First-principles data

Q: What does PBE0-D3(BJ)//ωB97X-D3(BJ) give for gaseous TaCl4(OMe) (name: tetrachloro(methoxo)tantalum) (remark: not checked against measurements)?
A: The vertical ionization energy is 10.48 eV, the adiabatic ionisation energy is 9.63 eV, the electron affinity (vertical) is 1.27 eV, the adiabatic electron affinity is 2.03 eV and the anion vertical electron detachment energy (VEDE) is 2.35 eV.

Q: What does B2GP-PLYP-D3(BJ)//ωB97X-D3(BJ) give for gaseous AlCl2(OtBu) (name: (tert-butoxo)dichloroaluminium) (remark: not checked against measurements)?
A: The vertical ionization energy is 10.67 eV, the adiabatic ionisation energy is 9.67 eV, the adiabatic electron affinity is 0.86 eV and the anion vertical electron detachment energy (VEDE) is 2.30 eV.

Task: estimate the ωB97M-V//ωB97X-D3(BJ) result for gaseous SiMe(NH2)3 (name: triamino(methyl)silane) (remark: not checked against measurements).
Answer: vertical ionization energy 9.14 eV and adiabatic ionisation energy 8.48 eV

Q: What does PBE0-D3(BJ)//ωB97X-D3(BJ) give for gaseous GeOBr (name: bromooxogermanium) (remark: not checked against measurements)?
A: The vertical ionization energy is 10.16 eV, the adiabatic ionization potential with rearrangement of the cation is 8.95 eV, the electron affinity (vertical) is 2.97 eV, the adiabatic electron affinity is 3.40 eV and the anion vertical electron detachment energy (VEDE) is 3.69 eV.